DFT results

gas-phase reaction ZnF2 + H2S → ZnF(SH) + HF by PBE0-D3(BJ) → transition-state imaginary wavenumber (magnitude) 590 cm^-1, d(S-H) of the breaking bond in the transition state 1.505 Å, d(Zn-F) of the breaking bond in the transition state 1.914 Å, d<sub>TS</sub>(F-H), forming bond 1.349 Å, d<sub>TS</sub>(Zn-S), forming bond 2.360 Å